[r²SCAN+rVV10] F-43m ZnSe(110) on Cmce BaB2Se6(001): work of separation = 0.22 J m⁻², shortest interatomic distance across the interface = 3.52 Å, interfacial dipole = 0.00 eV
[dielectric-dependent PBE0] amorphous ZrO₂/ML MoS₂ (remark: a learned potential made the glass; this method failed its lab check): computed band-gap energy of the gate insulator = 5.448 eV
[r²SCAN+rVV10 with HSE06 band edges] LaN(100) [Fm3̄m] contacted by La(0001) [P6₃/mmc] (remark: this method failed a lab check: a barrier's change between two metals on one substrate): electron barrier height = -0.58 eV, hole barrier height = 1.22 eV
[r²SCAN with HSE06 band edges] Au3In on 4H-SiC(000-1) (remark: this method failed its lab check): electron barrier height = 2.22 eV, hole barrier height = 0.91 eV
[r²SCAN+rVV10] TiAl(101)/HfO₂(111) (baddeleyite type) interface: equilibrium interface separation deq = 1.41 Å
[r²SCAN+rVV10] Fd-3m La2Hf2O7(110) on Fm-3m NiSi2(110) (remark: this method missed its lab check): out-of-plane static permittivity of the film's bulk crystal = 24.9, clamped-ion bulk permittivity of the film material in the film thickness direction = 4.33
[HSE06 + SOC] InAs0.5625P0.4375/InP on In0.6875Al0.3125As(001): conduction band discontinuity ΔEc (positive if higher in the second layer) = 0.263 eV, valence band discontinuity ΔEv (positive if higher in the first layer) = 0.244 eV, computed band gap of the first layer = 0.753 eV, computed band gap of the second layer = 1.259 eV
[r²SCAN+rVV10] GaSb(100) [F4̄3m] on MgSiAs₂(101) [I4̄2d]: work of separation = 1.17 J m⁻², shortest interatomic distance across the interface = 2.45 Å, interfacial dipole = 0.04 eV
[HSE06 + SOC] GaAs/AlAs₀.₄₃₇₅P₀.₃₇₅Sb₀.₁₈₇₅ heterojunction, (001) orientation, at the in-plane lattice constant of GaAs: conduction band discontinuity ΔEc (positive if higher in the second layer) = -0.028 eV, valence band discontinuity ΔEv (positive if higher in the first layer) = 0.312 eV, computed band gap of the first layer = 1.304 eV, computed band gap of the second layer = 1.588 eV
[r²SCAN+rVV10] PrH₂(110) [Fm3̄m] on HfB₂(101̄1) [P6/mmm]: work of separation = 1.64 J m⁻², shortest interatomic distance across the interface = 2.14 Å, Φ(film) − Φ(substrate) = -2.57 eV
[r²SCAN+rVV10] P-6m2 NbN(10-10) on C2/m Al2O3(100): shortest interatomic distance across the interface = 1.95 Å, interfacial dipole = 0.46 eV
[dielectric-dependent PBE0] amorphous Y₀.₈Sc₀.₂O₀.₉₁N₀.₃₉/4H-SiC (remark: a learned potential made the glass): computed band-gap energy of the gate insulator = 3.571 eV
[r²SCAN+rVV10] ZrSe₂(0001) [P3̄m1] on GaSe(0001) [P6̄m2]: work of separation = 0.30 J m⁻², shortest interatomic distance across the interface = 3.84 Å, interfacial dipole = 0.16 eV
[r²SCAN+rVV10] I4/mmm Mn2Au(001) on Fm-3m ThN(100): work of separation = 2.29 J m⁻², shortest interatomic distance across the interface = 2.77 Å, Φ(film) − Φ(substrate) = 2.23 eV
[r²SCAN with HSE06 band edges] TaIr–α-Ga₂O₃(0001) interface (remark: this method failed its lab check): electron barrier height = 0.38 eV, hole barrier height = 4.25 eV
[r²SCAN+rVV10 with HSE06 band edges] ML SnS/AuAl₂(111) (remark: the sheet didn't stay whole; this method failed a lab check: a barrier's change between two contacts, against spectra): electron barrier height = 0.841 eV, hole barrier height = 1.297 eV